Computed values

compound	system	functional	remark	O 1s binding energy (referenced to the vacuum level of the adsorbate-free surface, calibrated to one measured line) [eV]	XPS chemical shift of O 1s from the substrate component [eV]
hydroxylated monoclinic HfO$_2$(001) surface (7.6 bridging OH/nm²)	surface O atom (bonded to 2 Hf; 0.8 Å below the adsorbate-free surface's top heavy atom) beside reacted hexafluorobutadiene (turned into C4HF6 (with H from the slab, on Hf and O)), surface concentration Γ = 0.95 nm⁻²	HSE06 ΔSCF on r²SCAN+rVV10 geometries	its lab check passed, but had no case like this; other products may be lower	534.13	-1.18